Calculated properties

r2SCAN meta-GGA gives O on the C site (next to 2 Hf and 4 Zr) in Zr$_4$HfC$_2$N$_3$ (Cm, monoclinic) (on 1 of 6 sublattice sites) a substitution energy E$_{sub}$ of -3.1 eV.
rev-vdW-DF2 predicts that Cl on the Te site (site 2 of 2) in TaHf$_4$S$_6$Te$_4$ (P$\bar{3}$m1, trigonal) (on 1 of 16 sublattice sites) (remark: doubtful: it includes the strain energy of another functional's geometry) has a substitution energy E$_{sub}$ of -1.4 eV.
PBE+D3(BJ) predicts that P on the O site (4-fold site) in AlInO$_3$ (P6$_3$/mmc, hexagonal) (on 1 of 18 sublattice sites) (remark: doubtful: it includes the strain energy of another functional's geometry) has a substitution energy E$_{sub}$ of 7.1 eV.
DFT (PBEsol) gives S on the P site (site 2 of 2) in Ti$_2$P (P31m, trigonal) (on 1 of 9 sublattice sites) a substitution energy E$_{sub}$ of 0.2 eV.
PET-OMat-S+D3(BJ) (machine-learned potential) gives Ga on the Zn site (site 2 of 3) in Zn$_3$MgO$_4$ (P3m1, trigonal) (1-in-12 doping, with -2% equibiaxial strain parallel to (0001)) a substitution energy E$_{sub}$ of -0.1 eV.
DFT-LDA predicts that Hg on the Ga site (site 1 of 5) in Ga$_5$InN$_6$ (P3m1, trigonal) (on 1 of 15 sublattice sites) (remark: doubtful: it includes the strain energy of another functional's geometry) has a substitution energy E$_{sub}$ of 4.5 eV.
MACE-MPA-0 (machine-learned potential) predicts that Zn on the Cu site in Cr$_2$CuSe$_4$ (I4$_1$/amd, tetragonal) (on 1 of 4 sublattice sites) has a substitution energy E$_{sub}$ of -0.8 eV.
SCAN gives Se on the P site in Al$_4$P$_2$AsSb (P$\bar{4}$2m, tetragonal) (on 1 of 8 sublattice sites) (remark: doubtful: it includes the strain energy of another functional's geometry) a substitution energy E$_{sub}$ of 0.5 eV.
DFT (PBE) predicts that C on the N site in InBNSb (R3m, rhombohedral) (on 1 of 7 sublattice sites) (remark: doubtful: it includes the strain energy of another functional's geometry) has a substitution energy E$_{sub}$ of 1.4 eV.
PET-OMat-S (machine-learned potential) gives Ta on the Ti site (site 3 of 3) in Al$_2$VTi$_3$C$_2$ (P3m1, trigonal) (on 1 of 12 sublattice sites) a substitution energy E$_{sub}$ of 0.3 eV.
PET-MAD-S 1.6 (machine-learned potential) predicts that W on the Ru site in rutile-type ruthenium dioxide (on 1 of 8 sublattice sites) has a substitution energy E$_{sub}$ of -3.2 eV.
r2SCAN meta-GGA gives a Mn_Cu center in Cu1 Ga1 O4 Si1 (#9) (1/6 substitution) a substitution energy E$_{sub}$ of -1.7 eV.
r2SCAN+rVV10 predicts that Fe on the Ir site in Sn$_2$AuIrZr$_2$ (R3m, rhombohedral) (on 1 of 4 sublattice sites) has a substitution energy E$_{sub}$ of 2.3 eV.
DFT (PBEsol) predicts that Si on the Ga site (site 3 of 5) in AlGa$_5$As$_6$ (P3m1, trigonal) (on 1 of 20 sublattice sites) has a substitution energy E$_{sub}$ of 1.1 eV.
DFT (PBEsol) predicts that vanadium on the Ti site in Nb$_2$TiN$_3$ (P2$_1$/m, monoclinic) (on 1 of 4 sublattice sites) has a substitution energy E$_{sub}$ of 1.3 eV.
DFT (PBE) predicts that Pb on the Al site in calcite-type aluminum orthoborate (on 1 of 8 sublattice sites) has a substitution energy E$_{sub}$ of 7.0 eV.
SevenNet-0 (machine-learned potential) gives Ge on the Si site (site 1 of 2) in ZrHfSi$_2$O$_8$ (I$\bar{4}$m2, tetragonal) (on 1 of 6 sublattice sites) a substitution energy E$_{sub}$ of 3.8 eV.
MACE-MPA-0 (machine-learned potential) predicts that Sb on the Se site in WSeTe (P$\bar{6}$m2, hexagonal) (on 1 of 8 sublattice sites) (remark: doubtful: it includes the strain energy of another functional's geometry) has a substitution energy E$_{sub}$ of 1.9 eV.
MACE-MPA-0 (machine-learned potential) gives La on the Ca site in 6R-calcium disilicide (on 1 of 8 sublattice sites) a substitution energy E$_{sub}$ of -0.4 eV.
DFT (PBE) gives Ga on the Si site in Ge$_3$Si$_3$N$_8$ (R3, rhombohedral) (on 1 of 6 sublattice sites) a substitution energy E$_{sub}$ of 2.7 eV.
DFT (PBE) gives Co substituting for Ti in O3-NaTiO2 (R-3m) (1 in 7) (remark: doubtful) a substitution energy E$_{sub}$ of 2.9 eV.
r2SCAN meta-GGA predicts that Hg on the Al site (next to 8 Al, 3 Nb and 1 Ta) in Al$_6$NbTa (C2/m, monoclinic) (on 1 of 18 sublattice sites) (remark: doubtful: it includes the strain energy of another functional's geometry) has a substitution energy E$_{sub}$ of 1.4 eV.
DFT (PBEsol) predicts that Sc on the Zr site in PbAlRh$_4$Zr$_2$ (R$\bar{3}$m, rhombohedral) (on 1 of 8 sublattice sites) has a substitution energy E$_{sub}$ of -0.3 eV.
r2SCAN meta-GGA predicts that P on the S site (next to 2 Zr) in CaZrS$_3$ (calcium zirconium sulfide) (Pnma, orthorhombic) (on 1 of 24 sublattice sites) (remark: doubtful: it includes the strain energy of another functional's geometry) has a substitution energy E$_{sub}$ of 2.7 eV.
DFT (PBE) gives Sn on the Zr site (site 1 of 2) in Ti$_2$Zr$_2$NbHfN$_6$ (Pm, monoclinic) (on 1 of 4 sublattice sites) (remark: doubtful: it includes the strain energy of another functional's geometry) a substitution energy E$_{sub}$ of 6.2 eV.
PBE+D3 predicts that Sb on the Si site in ZnCdSiO$_4$ (I2$_1$2$_1$2$_1$, orthorhombic) (on 1 of 4 sublattice sites) (remark: doubtful: it includes the strain energy of another functional's geometry) has a substitution energy E$_{sub}$ of 6.0 eV.
r2SCAN+D3(BJ) gives Cl on the Se site (next to 3 Ta) in MoTaSe$_4$ (P$\bar{6}$m2, hexagonal) (on 1 of 16 sublattice sites) a substitution energy E$_{sub}$ of -1.1 eV.
DFT (PBE) gives Cd substituting for Al (next to 2 As and 2 P) in Al3PAs2 (Imm2) (1 in 15) a substitution energy E$_{sub}$ of 1.6 eV.
PET-OMat-S (machine-learned potential) gives Se substituting for P (site 2 of 2) in TiP-type HfP (P63/mmc) (1 in 16) a substitution energy E$_{sub}$ of 1.0 eV.
PBE+D3(BJ) predicts that Sb substituting for Sn in SnMoS2Se2 (P3m1) (1 in 4) has a substitution energy E$_{sub}$ of 0.4 eV.
r2SCAN meta-GGA gives N on the C site in tetragonal lanthanum dicarbide (I4/mmm, tetragonal) (on 1 of 16 sublattice sites) a substitution energy E$_{sub}$ of -1.3 eV.
DFT-LDA predicts that Au substituting for Mn in rock-salt MnO (Fm-3m) (1 in 16) (remark: not the ground state; doubtful: it includes the strain energy of another functional's geometry) has a substitution energy E$_{sub}$ of 2.5 eV.